DFT results

## amorphous Al2O3 surface with an OH density of 7.2 nm⁻², reaction ZnEt2 → ZnEt* + Et* (ZnEt2 = diethylzinc), 1.11 nm² periodic slab model
r²SCAN+rVV10 results
remark: not checked against measurements; one patch of a glass that a learned potential made; other bonds change too; the product is barely a minimum; the slab has a lower form
reaction energy before product desorption, relative to the separated reactants: 0.08 eV

## CH2CNH* → CH2CN* + H* on the Si-terminated CoSi2(111) surface
rev-vdW-DF2 results
remark: not checked against measurements
reaction energy with each species adsorbed separately: 0.60 eV

## bare Mo(110) surface, reaction RuCpEt(CO)2 → C9H9O2Ru* + H* (by C-H scission; RuCpEt(CO)2 = dicarbonyl(cyclopentadienyl)(ethyl)ruthenium), 1.12 nm² periodic slab model
RPBE//r²SCAN+rVV10 results
remark: not checked against measurements
reaction energy before product desorption, relative to the separated reactants: -1.72 eV

## reaction Me-amd* → CH3NC(CH3)NCH2* + H* on Al/Co-terminated CoAl(110), Me-amd: N,N'-dimethylacetamidinate
rev-vdW-DF2 results
remark: not checked against measurements
reaction energy with each species adsorbed separately: -0.44 eV

## reaction Al(CH3CH(CH2)CH3)3I* → Al(CH3CH(CH2)CH3)2I* + CH3CH(CH2)CH3* on Al-terminated θ-CuAl2(001)
optB88-vdW//rev-vdW-DF2 results
remark: this method puts whole depositions too far uphill
reaction energy with each species adsorbed separately: -0.40 eV

## elementary step CH2CHCH* → CH2CHC* + H* on the Si-terminated (011) surface of PtSi (axes b < a < c)
RPBE//rev-vdW-DF2 results
remark: not checked against measurements
reaction energy with each species adsorbed separately: 1.17 eV

## the reaction CH3NCH2* → CH3NCH* + H* on W(110)
optB88-vdW//rev-vdW-DF2 results
remark: not checked against measurements
reaction energy with each species adsorbed separately: -0.64 eV

## the reaction CH3CH2CH2CH* → CH3CH2CH2C* + H* on Si-terminated Mo3Si(110)
r²SCAN+rVV10//rev-vdW-DF2 results
remark: not checked against measurements
reaction energy with each species adsorbed separately: 0.24 eV

## amorphous SiO2 surface with an OH density of 4.1 nm⁻², reaction O-H* + HfCp(NMe2)3 → O-Hf(C5H5)(NMe2)2* + HNMe2 (HfCp(NMe2)3 = (cyclopentadienyl)tris(dimethylamido)hafnium) at a full inhibitor layer of (dimethylamino)trimethylsilane (bound by SiMe3(NMe2) + H* → SiC3H9* + C2H7N; 2.8 per nm²), 1.45 nm² periodic slab model
optB88-vdW//r²SCAN+rVV10 results
remark: not checked against measurements; a spectator ligand has slipped on or left its metal; one patch of a glass that a learned potential made; the slab has a lower form
reaction energy before product desorption, relative to the separated reactants: 0.88 eV

## mono-H-terminated Si(111), one H per top-layer Si, etch step (*Si)GeH3 → *SiH + GeH2(g) (GeH2 leaving), in-plane supercell area: 1.15 nm2
HSE06-D3(BJ)//r²SCAN+rVV10 results
remark: r2SCAN+rVV10 missed its lab check on desorption
ΔE to the separated products: 2.34 eV

## bare TiN(100), reaction SiMe3(OMe) → C4H11OSi* + H* (by C-H scission, on the surface's metal atoms; SiMe3(OMe) = methoxytrimethylsilane), 1.16 nm² cell
RPBE//r²SCAN+rVV10 results
remark: not checked against measurements
reaction energy before product desorption, relative to the separated reactants: 0.97 eV

## H/Si0.5Ge0.5(100)-(2×1) (two H per dimer, one on each atom), reaction PH3 → PH2* + H* (opening one of the surface's Si-Ge bonds), 1.22 nm² periodic slab model
r²SCAN+rVV10 results
remark: not checked against measurements; one random arrangement of the alloy
reaction energy before product desorption, relative to the separated reactants: -0.25 eV